According to rev-vdW-DF2, Mo<sub>2</sub>WTaSe<sub>8</sub> [P-6m2] (-3% biaxial strain parallel to (0001)) has an atomic volume of 19.9 Å^3/atom. According to GGA-PBEsol, In<sub>3</sub>CuSr [I4mm] has a lowest Γ-point phonon frequency excluding acoustic modes (imaginary reported as negative) of 61.62 cm-1. At the DFT-LDA level, GaCu<sub>3</sub>Pd<sub>4</sub> [Pmmm] (remark: doubtful: it includes the strain energy of another functional's geometry) shows an energy relative to the ordered I4/mmm structure of 15.31 meV atom⁻¹. According to HSE06 hybrid DFT, Pd<sub>8</sub>TaZr [Cmmm] has a calculated energy gap of 0.00 eV. At the PBEsol+DMFT level, Al<sub>2</sub>NiFe [P4/mmm] shows a maximum long-time d-shell magnetic moment in the paramagnetic phase of 0.252 μ_B, a largest instantaneous d-shell moment m<sub>inst</sub> of 1.617 μ_B and a mass enhancement factor of 1.352. At the HSE06 hybrid DFT level, K<sub>4</sub>Cs<sub>2</sub>I<sub>5</sub>Br [Amm2] (remark: doubtful: the cell's symmetry or starting geometry may have kept it from a lower structure) shows a distance from K to its farthest first-shell neighbor of 3.834 Å. According to PBEsol+DMFT, lanthanum cuprate [Cmce] (+1.5% biaxial strain parallel to (001)) has a calculated energy gap of 1.24 eV. At the rev-vdW-DF2 level, PSeCl [P2<sub>1</sub>/m] (in the unit cell of AsSeCl) shows an average nearest-neighbor distance ⟨d<sub>NN</sub>⟩ of 2.459 Å and an average nearest-neighbor distance at the 6-coordinate P site of 2.639 Å. At the r2SCAN meta-GGA level, CuPt<sub>3</sub>CaB [P6/mmm] shows a DOS within ~0.4 eV of E<sub>F</sub> of 0.251 states/eV per atom. At the GGA-PBEsol level, Zn<sub>4</sub>PbTe<sub>5</sub> [I-4m2] shows a CBM effective mass of 0.25 m_0. According to DFT-LDA, Au4Ga [I-42m] (remark: doubtful: it includes the strain energy of another functional's geometry) has an E<sub>f</sub> of 0.10 eV/atom. At the BLYP level, Al<sub>2</sub>Cu<sub>3</sub>RhHf<sub>2</sub> [P3m1] shows a DOS within ~0.2 eV of E<sub>F</sub> of 0.531 states/eV per atom.